Simulation summary

| compound | theory | result |
|---|---|---|
| CH3CHCHC adsorbed on Al/Ni-terminated NiAl(110) | rev-vdW-DF2 | smallest bond length between C of the adsorbate and Ni of the surface 1.89 Å; smallest bond length between C of the adsorbate and Al of the surface 2.05 Å; largest C-C bond length inside the adsorbate 1.50 Å; carbon–hydrogen bond length in the adsorbate 1.10 Å |
| CH2CNHCH2 adsorbed on the Ni(111) surface | rev-vdW-DF2 | smallest bond length between C of the adsorbate and Ni of the surface 1.88 Å; smallest bond length between N of the adsorbate and Ni of the surface 2.00 Å; r_max(C–H), adsorbate-internal bonds 1.10 Å; intra-adsorbate C–C bond length 1.42 Å; r_max(C–N), adsorbate-internal bonds 1.46 Å; nitrogen–hydrogen bond length in the adsorbate 1.03 Å |